DFT results

4H-SiC (space group P6_3mc), neutral C-on-Si antisite (site 2 of 2), 32-atom host supercell, C-rich regime | PBE+D3 | defect formation energy 3.3 eV
TaNbCN (space group Pm), neutral Nb vacancy (site 1 of 3), relative to the pure elements, supercell of 24 atoms | PET-OMat-S (machine-learned potential) | defect formation energy 1.2 eV
α-ThSi2-type LaSi2, neutral La vacancy, 30-atom host supercell, La-rich regime | MACE-MPA-0 (machine-learned potential) | defect formation energy 3.7 eV
ordered HgSe0.5Te0.5 (space group R3m), neutral Hg vacancy (next to 3 Se and 1 Te), relative to the pure elements, supercell of 28 atoms | PBE (remark: doubtful: it includes the strain energy of another functional's geometry) | defect formation energy 1.0 eV
ordered Mg0.2Zn0.8S0.8Se0.2 (space group Cm), neutral Se-on-S antisite (site 3 of 4), relative to the pure elements, supercell of 30 atoms | PBEsol | defect formation energy 0.3 eV
cubic Laves phase LuAl2 (space group Fd-3m), neutral H at an interstitial site, 24-atom host supercell, Al-rich regime | MACE-MPA-0 (machine-learned potential) | defect formation energy 0.1 eV
In2AlSb2As (space group P3m1), neutral In-on-Sb antisite (next to 3 Al and 1 In), relative to the pure elements, supercell of 24 atoms | LDA (remark: doubtful: it includes the strain energy of another functional's geometry) | defect formation energy 1.7 eV
Zr2TiSe6, neutral Ti vacancy in a sheet, relative to the pure elements, supercell of 36 atoms | r2SCAN (remark: doubtful: it includes the strain energy of another functional's geometry) | defect formation energy 7.1 eV
zinc-blende InSb (space group F-43m), neutral Sb vacancy, 32-atom cell, Sb-rich | PBEsol (remark: doubtful) | defect formation energy 2.4 eV
zinc-blende InAs (space group F-43m), neutral As vacancy, 32-atom cell, As-rich | PBEsol | defect formation energy 2.6 eV
ordered Ba2MgInSi1.5Ge0.5 (space group Fmm2), neutral In vacancy, relative to the pure elements, supercell of 24 atoms | r2SCAN | defect formation energy 1.7 eV
ordered CuGaS0.5Se1.5 (space group C2), neutral S vacancy, relative to the pure elements, supercell of 32 atoms | PET-OMAD-S (machine-learned potential) | defect formation energy 2.7 eV
MoCr2Si6 (space group C222), neutral Cr-on-Mo antisite, relative to the pure elements, supercell of 36 atoms | PBEsol (remark: doubtful: it includes the strain energy of another functional's geometry) | defect formation energy 0.4 eV
hexagonal LiO (space group P6_3/mmc), neutral O vacancy, 32-atom host supercell, O-rich regime | PBE | defect formation energy 0.7 eV
GaAlP2 (space group R3m), neutral Ga vacancy, 28-atom cell, from the pure elements | PBEsol | defect formation energy 3.1 eV
MoVS2Te2 (space group P3m1), neutral V vacancy, 24-atom cell, from the pure elements | r2SCAN (remark: doubtful: it includes the strain energy of another functional's geometry) | defect formation energy 3.1 eV